{"formula": "Hf2GaN", "sg": "R3m", "xc": "hybrid DFT (HSE06)", "remark": "without LO-TO splitting", "highest optical phonon frequency at Γ [cm-1]": 536}